Calculated properties

cubic Hg<sub>3</sub>Tl (space group Pm-3m) | r²SCAN | electric field gradient V<sub>zz</sub> at Hg: -0.04 ×10²¹ V/m²